Computed values

| Formula | Case | Functional | Remark | Result |
|---|---|---|---|---|
| hydroxylated bixbyite Y₂O₃(111), with 3.1 bridging OH per nm², after replacing 3.1 OH per nm² by Br | 1.94 nm² surface cell | r2SCAN+rVV10 | - | shift of the vacuum level from the unmodified surface (against the potential deep in the slab) 1.88 eV |
| SiO₂(101) (α-cristobalite, 4.9 single silanols/nm²) | band of the rock of CH3 bonded to Si (the highest in wavenumber of 3 such; 3 modes per cell) at the reacting site before the step O-SiMe3* + ZrCl4 → O-ZrCl3* + SiMe3Cl (earlier: SiMe3(NMe2) binds at O-H and loses NMe2 as HNMe2), cell area 1.6 nm² | r2SCAN+rVV10 | not checked against measurements | infrared intensity (per cell, field normal to the surface) 25 km/mol |
| reaction Al(dmap)(CH3)2* → Al(CH3)2* + dmap* on Cu(111) | dmap: 1-dimethylamino-2-propoxide | harmonic transition-state theory on rev-vdW-DF2 | this method missed its lab check on barriers; DFT didn't follow the whole path | log10 of the forward rate constant in s⁻¹ (200 °C) 1.8; log10 of the forward rate constant in s⁻¹ (300 °C) 3.8; log10 of the forward rate constant in s⁻¹ (400 °C) 5.1; log10 of the backward rate constant in s⁻¹ (300 °C, per site at unit coverages) 9.3; log10 of the reaction probability per collision from the gas (300 °C) -6.2 |
| initially bare rutile SnO2(110), after adsorbing 1.6 H per nm² | reaction 1/2 H2(g) → H(surface), 1.29 nm² cell | RPBE//r2SCAN+rVV10 | not checked against measurements; electrons probably enter the slab's conduction band, so it's sensitive to the cell and method; sensitive to the slab's thickness | mean reaction energy (from zero up to this coverage) -1.04 eV |